Formula, Case, Method, Remark, A_iso(¹⁷O) [MHz], Smallest-magnitude ¹⁷O A-tensor principal component [MHz], Intermediate-magnitude principal value of the ¹⁷O hyperfine tensor [MHz], Largest-magnitude ¹⁷O A-tensor principal component [MHz]
amorphous InGaZnO4 (cooled at 3 K/ps), "O atom (neighbours Zn at 1.95 Å (which has 4 O), Zn at 1.96 Å (4 O), In at 2.07 Å (4 O); 2.32 Å from the defect) at an O vacancy (charge +1; the missing O was bonded to 1 In, 1 Ga and 2 Zn; nearest metals Ga at 1.8 Å, Zn at 1.9 Å, In at 2.5 Å, Zn at 2.8 Å and Ga at 3.6 Å)", DFT-r2SCAN, not checked against measurements; a learned potential made the glass; it may ionize in a larger cell; this form is never the stable one in HSE06, -78.0, -64.0, -65.0, -105